Simulation summary

Fr₂LiLuCl₆ in Fm-3m was studied in r2SCAN+rVV10, where its formation enthalpy equals -2.5 eV/atom.